| Compound | Symmetry | Theory | Position of the reflectivity dip [nm] | Reflectivity at the dip wavelength [%] |
|---|---|---|---|---|
| Ca2GeN2 | P42/mbc | r²SCAN | 650 | 19 |
| Ti3FeNi2 intermetallic | P4/mmm | r²SCAN | 700 | 46 |
| Ti2Ta2NbC5 | R3m | r²SCAN | 550 | 35 |
| Y3Pt4Ga4 intermetallic | Immm | r²SCAN | 510 | 44 |